First-principles data

* underdense amorphous InGaZnO4 of density 5.24 g/cm³, In atom (neighbours O at 2.16, 2.21, 2.30, 2.30 and 2.46 Å; nearest metal Zn at 3.11 Å; 2.21 Å from the defect) with the most spin in its sphere at an O vacancy (charge +1; the missing O was bonded to 1 In and 2 Zn; nearest metals Zn at 2.1 Å, Zn at 2.2 Å, In at 2.2 Å, Zn at 3.5 Å and In at 5.0 Å): HSE06 on r2SCAN geometries (remark: not checked against measurements; a learned potential made the glass; this method's Ga and In couplings were 30 to 70% too small in two measured radicals; the isotropic part lacks core polarization; this form is never the stable one in HSE06) isotropic hyperfine parameter a for In-115 4321 MHz, ¹¹⁵In HFCC (smallest-magnitude principal component) 4253 MHz, A_mid(¹¹⁵In) (hyperfine principal value of intermediate magnitude) 4258 MHz, A_max(¹¹⁵In) (hyperfine principal value of largest magnitude) 4453 MHz